According to r2SCAN+rVV10, H2 on a GaN(0001) slab with NH2 on three out of four top Ga atoms and NH3 on the others (undissociated, 0.95 molecules/nm²) (remark: the slab has an unscreened polarization field) has a d_min(H_ads···N_surf), nonbonded of 2.79 Å and a largest-magnitude change in H-H bond length on adsorption (signed) of 0.004 Å.